Simulation summary

1. low-density amorphous InGaZnO<sub>4</sub> (4.75 g/cm³), O atom (bonded to 2 In and 2 Ga at 1.86 to 2.19 Å), defect-free, quenched sample 5: r²SCAN (remark: such values missed their lab check; a learned potential made the glass; the sign means little, as η is near 1) C_Q(¹⁷O) -2.32 MHz, quadrupolar asymmetry 0.92